DFT results

Q: What does r2SCAN+U give for AlWO4 (space group C2/m, No. 12) (temperature: 300)?
A: The lattice thermal conductivity along the most conductive direction at room temperature (BTE, r2SCAN+U) is 45.00 W/(m·K), the average κL at room temperature without isotope scattering (r2SCAN+U, phonon BTE) is 33.03 W/(m·K), the relative weight of four-phonon processes in the scattering of heat-conducting phonons at room temperature (r2SCAN+U Boltzmann transport) is 2.0 %, the MFP above which phonons contribute half of κL at room temperature from the Boltzmann transport equation with r²SCAN+U is 72.5 nm, the a-axis lattice thermal conductivity κ_lat at room temperature (r2SCAN+U, phonon BTE) is 25.18 W/(m·K) and the lattice thermal conductivity along the b axis at room temperature (BTE, r2SCAN+U) is 45.00 W/(m·K).

Task: estimate the r2SCAN's bands fitted to HSE06's (with spin-orbit coupling) result for sulvanite-type Cu3TaTe4 (temperature: 900, bands: hse06, carriers: electrons, doping: 19).
Answer: Eg of the adopted band structure in HSE06 with spin-orbit interaction 1.65 eV

Q: What does r2SCAN meta-GGA give for La6Ga24Sb29 (space group P-3m1, No. 164)?
A: The magnetic moment per atom is 0.00 μB/atom.

Q: What does r2SCAN meta-GGA give for pyrochlore AgSbO3?
A: The formation energy per atom is -1.14 eV atom⁻¹.

Task: estimate the Boltzmann equation in r2SCAN+rVV10 result for PbInTeI (space group R3m, No. 160) (temperature: 300).
Answer: mean phonon thermal conductivity κph at room temperature calculated using r2SCAN with van der Waals corrections 0.89 W/(m·K), minimum over directions of the lattice thermal conductivity κl at room temperature from r2SCAN Boltzmann transport 0.83 W/(m·K), lattice thermal conductivity anisotropy ratio κ_max/κ_min at room temperature (BTE, r2SCAN) 1.12, average frequency-normalised phonon linewidth at room temperature (Boltzmann transport, r2SCAN) 5.30 % and off-diagonal share of the lattice thermal conductivity at room temperature from r2SCAN Boltzmann transport 11.00 %

Task: estimate the r2SCAN meta-GGA result for KSr2Ta3O9 (space group P-3m1, No. 164).
Answer: V/N 13.0 Å3/atom

Q: What does r2SCAN meta-GGA give for the (30-31) face of BaMg3Ag2 (space group P6/mmm, No. 191)?
A: The specific surface energy is 0.68 J m⁻².

Q: What does r2SCAN meta-GGA give for Li4Al3NbO8 (space group R3m, No. 160)?
A: The shear modulus μ is 109 GPa and the Young's modulus of elasticity is 265 GPa.

Q: What does r2SCAN meta-GGA give for Sc3Ru4Sn (space group R3)?
A: The V/N is 16.8 Å3/atom.

Task: estimate the r2SCAN meta-GGA result for AlP3N6 (space group Ia-3, No. 206).
Answer: magnetic moment per atom 0.00 μB/atom

Task: estimate the linear response in r2SCAN result for ScZr2 (space group Cmcm, No. 63) (spin-orbit: if heavy).
Answer: electron-phonon coupling constant λ 0.82

Task: estimate the r2SCAN+rVV10 result for the (11-20) face of Sb2SeS2 (space group R3m, No. 160).
Answer: specific surface energy 0.41 J m⁻²

Task: estimate the r2SCAN+rVV10 result for Cs2Ge2Te5 (space group C2/c).
Answer: crystal density 4.62 g cm⁻³, E_hull (compound itself excluded from the hull) 19 meV atom⁻¹ and cohesive energy of the solid 3.03 eV atom⁻¹

Q: What does HSE06 hybrid DFT give for HgZnBe2Te4 (space group Pc)?
A: The valence band complexity factor Nv*K* from HSE06 is 1.0, the smallest eigenvalue of the HSE06 hole effective mass tensor is 0.28 m0, the HSE06 hole effective mass along the heaviest direction is 0.93 m0, the min[E_VB1(k) − E_VB2(k)] for the top two valence bands near the VBM (HSE06) is 0.07 eV, the assured p-type complexity factor at the HSE06 level is 1.0 and the assured valence-band density of states effective mass at the HSE06 level is 0.40 m0.

Task: estimate the r2SCAN meta-GGA result for Ag2Cr3Hf4Si3O24 (space group P1, No. 1).
Answer: formation energy per atom -2.59 eV atom⁻¹

Task: estimate the r2SCAN+U, with HSE06's ε∞ result for TiV2O6 (space group Amm2, No. 38).
Answer: static dielectric constant ε0 135.7

Q: What does HSE06 hybrid DFT give for Be5Te4Se (space group Imm2)?
A: The calculated min. direct gap is 2.55 eV.

Q: What does r2SCAN+rVV10 give for CuGaGe2P4 (space group I-42m, No. 121)?
A: The r2SCAN-BTE phonon thermal conductivity at room temperature, maximised over all directions is 59.57 W/(m·K) and the ΔκL/κL from natural to isotopically pure composition (r2SCAN+vdW, 300 K) is 10.3 %.

Q: What does an independent-particle absorption spectrum (r2SCAN, shifted to HSE06's gap) give for TaBO4 (space group I41/a) (gap: HSE06, wavelength: 400, thickness: 500)?
A: The calculated absorption onset relative to the band gap is 0.17 eV, the n(400 nm) is 2.32 and the optical birefringence at 400 nm is 0.104.

Task: estimate the r2SCAN meta-GGA result for CoNi2Ga2Ge (space group Cmmm, No. 65).
Answer: formation energy per atom -0.26 eV atom⁻¹

Task: estimate the r2SCAN+rVV10 result for Pd2SiSe4 (space group I41/amd).
Answer: incompressibility 68 GPa

Q: What does r2SCAN meta-GGA give for Sc2PSe (space group P4/mmm, No. 123)?
A: The magnetic moment per atom is 0.00 μB/atom.

Task: estimate the Meep, on r2SCAN result for CdZn3Mn4S8 (space group P-4) (gap: own, wavelength: 193, period: 100, width: 30, height: 150).
Answer: WGP ER (λ = 193 nm) 45.6 dB and optical transmission through the wire-grid polarizer (WGP) at 193 nm 28 %

Q: What does r2SCAN meta-GGA give for Hg2VO3 (space group C2/m, No. 12)?
A: The magnetic moment per atom is 0.00 μB/atom.